| formula | space group | case | functional | remark | result |
|---|---|---|---|---|---|
| diamond cubic Si | Fd-3m | In on Si's site next to interstitial O, charge 0, spin 1/2, about Cs symmetry, nucleus: Si with 1 O at 1.64 Å and 3 Si at 2.33 to 2.35 Å, 3.18 Å from the atom with the most spin | PBEsol on HSE06 geometries | - | net spin on the atom (in its Voronoi cell) 0.012 electrons |
| amorphous multicomponent oxide with In, Ga and Zn cations in a mole ratio of 1:1:2 | - | O atom (bonded to 1 In, 1 Ga and 1 Zn at 1.84 to 2.17 Å) (the higher in coupling of 2 such), defect-free, melt-quenched sample 1 | r2SCAN with semicore states | such values missed their lab check; a learned potential made the glass | quadrupole coupling C_Q of ¹⁷O 5.91 MHz |
| bare alpha-Al<sub>2</sub>O<sub>3</sub>(0001) | - | ligand transfer O* + NbF5 → O-NbF4* + F*, which hands F to a top Al atom (originally bonded to 3 O), 1.37 nm² surface cell | r2SCAN+rVV10 | - | F-Al distance at the transition state (a bond that the reaction forms) 1.68 Å; Nb-O distance at the transition state (a bond that the reaction forms) 1.95 Å; Nb-F distance at the transition state (a bond that the reaction breaks) 2.73 Å; lower bound on the transition state's imaginary frequency 107 cm-1 |
| gas-phase protolysis Ir(MeCp)(chd) + N2H4 → Ir(NH2NH)(chd) + MeCpH | - | MeCpH: 1-methylcyclopentadiene, chd: 1,3-cyclohexadiene | PW6B95-D3(BJ)//ωB97X-D3(BJ) | the same calculation in ωB97M-V missed its lab check on activation energies; the saddle lies below the separated products | activation enthalpy at 298 K (from separated reactants, singlet path) 154.7 kJ/mol |